Computed values

Compound  Space group  System  experimental value  Method  Remark  Result
(11-20)-oriented AlGa3P3Sb surface  R3m, no. 160  6.0 Å film  -  sX-LDA  -  computed minimum direct band gap 0.530 eV
HfTi3Al2  P-3m1  Ta substituting for Hf, 1 in 6  -  r²SCAN  -  substitutional energy 0.1 eV
(100)-oriented CdHgOSe surface  Pca21, no. 29  16.7 Å film  -  r²SCAN  -  ionization potential (IP) 5.5 eV
N3NbZr3  Cmcm, no. 63  -  -  GGA-PBEsol  -  elastic-constant Debye temperature T_D 544.4 K
Fe3PdPt2  -  (101) thin film, about 10 Å thick ({301} on the underlying tetragonal axes), with Mn for the outermost Pt  -  GGA-PBEsol  -  D(E) averaged from about 0.2 eV below to about 0.2 eV above E_F 0.831 states/eV per atom; degree of spin polarisation around E_F -53.38 %; maximum site-projected spin moment 3.663 μB
(100)-oriented Pt2SnY2 surface  P4/mbm, no. 127  7.6 Å film  -  r2SCAN+SOC  -  D(E) averaged from about 0.2 eV below to about 0.2 eV above E_F 0.595 states/eV per atom
Al5As7Ga2  Imm2, no. 44  neutral point defect O_i, 28-atom cell, from the pure elements  -  GGA-PBEsol  -  ΔE_f -1.7 eV
Cl4Cs2O2Ru  I4/mmm, no. 139  -  -  r²SCAN  -  V/N 29 Å³/atom
Ca2Cu3Ge  P63/mmc, no. 194  neutral point defect V_Ca, 36-atom cell  -  HSE  -  D(E) averaged from about 0.4 eV below to about 0.4 eV above E_F 0.292 states/eV per atom
(110)-oriented Fe5Ni2PdPt2 surface  Pmmm, no. 47  4.3 Å film  -  r²SCAN  doubtful: it includes the strain energy of another functional's geometry  surface energy per unit area 1.9 J/m²
Cr5W4  I4/mmm, no. 139  -  -  r2SCAN+rVV10  -  D(E) averaged from about 0.2 eV below to about 0.2 eV above E_F 0.513 states/eV per atom
Sc5AgSeS7  R3m  -  -  N12  -  formation energy per atom -1.5 eV per atom
tetragonal silver indium disulfide  -  -  band gap = 1.9 eV (chalcopyrite, 298 K, low-temperature form)  DSH  -  computed largest eigenvalue gap in the neighborhood of the Fermi level 1.958 eV; computed highest occupied to lowest unoccupied eigenvalue gap 1.958 eV
double perovskite CoNbO6Sr2  Fm-3m, no. 225  point defect Sn_Co, 1 in 4  -  GGA-PBEsol  doubtful  maximum site-projected spin moment 0.266 μB
Ni2InSn  Pmm2  -  -  HSE  -  D(E) averaged from about 0.4 eV below to about 0.4 eV above E_F 0.352 states/eV per atom
La2Ni2Au  Cmmm  (100) surface, 7.8 Å film  -  HSE  -  computed energy gap 0.0 eV